DFT results

* NaCuC2 in P4/mmm, No. 123, uniaxial [100] strain of +0.5%: rev-vdW-DF2 atomic volume 17 A^3/atom
* Cs6AgAuO2 in P-6m2: PBEsol frequency of the lowest Γ-point optical mode (negative values denote imaginary frequencies) 14.42 cm-1
* MgMoN2 in P6_3/mmc, No. 194, uniaxial [0001] strain of +1%: PET-OMat-S (machine-learned potential) Tr(κ_L)/3 at room temperature 48.04 W/mK, κ_L perpendicular to c at room temperature 59.67 W/mK, c-axis lattice thermal conductivity at room temperature 24.78 W/mK, mean κ_lat of the monoisotopic crystal at room temperature 57.02 W/mK
* orthorhombic NiGe in Pnma, +0.8% biaxial strain in the (010) plane: HSE06 frequency of the lowest Γ-point optical mode (negative values denote imaginary frequencies) 108.9 cm-1
* Sr2AuNi2 in Immm, No. 71: PBEsol+DMFT largest long-lived d-shell local moment in the paramagnetic state 0.123 μ_B, max. d-shell μ_inst 0.922 μ_B, quasiparticle mass enhancement 1/Z 1.398
* SrRuIrSe6 in P312, No. 149: HSE06 elastic stiffness coefficient c33 122.8 GPa, elastic stiffness coefficient c44 48.22 GPa, polycrystalline Poisson's ratio ν (Hill average) 0.290, v_L (polycrystal) 4.508 km/s, transverse acoustic velocity v_T in polycrystalline form 2.452 km/s, elastic-constant Debye temperature T_D 288.2 K
* HgO in R3m, No. 160: MACE-MPA-0 (machine-learned potential) (remark: doubtful: it relaxed to a cell whose proportions differ from the given one's by over 8%; without LO-TO splitting) highest phonon wavenumber at q = 0 (without LO–TO splitting) 352 cm-1
* Cd2Sn2As2PSb in C2: LDA highest phonon frequency at q = 0 for the cell used in the calculation 315.8 cm-1
* Hg2Zn3S2Te3 in R3m, No. 160: PET-OMat-S (machine-learned potential) (remark: without LO-TO splitting) highest phonon wavenumber at q = 0 (without LO–TO splitting) 299 cm-1
* AgCuGa2O4 in P-6m2, No. 187, at 3 GPa: HSE06 theoretical band gap E_g 1.8 eV
* TiRuIrIn in F-43m, No. 216: PBEsol+DMFT largest long-lived d-shell local moment in the paramagnetic state 0.047 μ_B, max. d-shell μ_inst 1.504 μ_B, quasiparticle mass enhancement 1/Z 1.123
* Rb2K2SeS in Pmn21: MACE-MPA-0 (machine-learned potential) ΔE_f -1.1 eV per atom